{"compound": "cubic In2O3 (space group Ia-3) in which Cl replaces 2.08% of the O atoms (9.5×10²⁰ cm⁻³)", "system": "periodic charge-neutral doping, pristine r2SCAN lattice constants, SOC not included", "method": "r²SCAN", "remark": "the same calculation in HSE06 missed its lab check", "calculated change in the band gap (undoped host with as many electrons in jellium) [eV]": -0.020, "rise of the absorption edge (undoped host with as many electrons in jellium) [eV]": 1.206, "optical effective mass (undoped host with as many electrons in jellium) [m_e]": 0.388, "unscreened plasma energy (undoped host with as many electrons in jellium) [eV]": 1.84}